Computed values

Q: What does r2SCAN meta-GGA give for a (100) thin film of Zn₄Pt₂Ba (~8 Å thick, indexed on the ordered crystal's axes, outermost Zn replaced by Mg)?
A: The density of electronic states g(E) within roughly 0.2 eV on either side of the Fermi level is 0.378 states/eV per atom.

Task: estimate the SCAN+rVV10 result for neutral nickel on the aluminum site (next to 2 Al, 8 Cu and 2 Ti) in orthorhombic Al₂Cu₄NiTi in No. 47 (32-site supercell, all Δμ = 0 relative to the elemental phases) (remark: doubtful: it includes the strain energy of another functional's geometry).
Answer: defect formation enthalpy ΔH_f 0.18 eV

Q: What does GGA-PBEsol give for monoclinic WCoYNaO₆ in No. 4?
A: The highest spin moment of any atom is 2.489 μ_B.

Task: estimate the r2SCAN meta-GGA result for the (100) surface of ZrMnPt2 in I4/mmm (6.0 Å film).
Answer: vacuum work function 4.14 eV